| Crystal | Space group | Method | Theoretical layer band gap [eV] |
|---|---|---|---|
| monoclinic tantalum ditelluride (TaTe2) | C2/m | r²SCAN+rVV10 | 0.00 |
| monoclinic C6H4Ag2N4 | P2_1/c | HSE06 | 4.38 |
| Al4(P2S6)3 | C2 | HSE06 | 3.33 |
| rhombohedral rhenium trichloride (ReCl3) | R-3m | HSE06 | 1.89 |